Simulation summary

Crystal	Symmetry	Method	Result
SnBi2Te5	C2/m	r2SCAN+rVV10	density 7.12 g/cm³; energy above competing phases 37 meV/atom; cohesive energy 2.84 eV/atom
BaMg3O4	Pmmn	r²SCAN	volume 12.7 Å³/atom